Calculated properties

Formula, Symmetry, Theory, Result
ThMn6Pt21, R-3, DFT (r2SCAN), density 17.75 g/cm3; formation energy with respect to competing phases 36 meV per atom; atomisation energy per atom 5.74 eV per atom; electronic DOS g(EF) 0.75 per eV per atom
Sr2TlCl5, P21/c, r²SCAN+rVV10, bulk elastic modulus 30 GPa
BeSi5As2, P-4m2, DFT (r2SCAN), ΔEf -0.14 eV per atom
KZr2N3, I4/mmm, DFT (r2SCAN), net spin moment 0.00 μB per atom